crystal & system & theory & remark & domain wall formation energy per unit area [mJ/m²] \\
\hline
180° polarization domain wall on (10$\bar{1}$0) in wurtzite-structure AgI & the zigzag inversion boundary IDB*, at +3% biaxial strain across the polar axis & r2SCAN+rVV10 & not checked against measurements; the functionals may have ended in unlike forms of the wall & 4 \\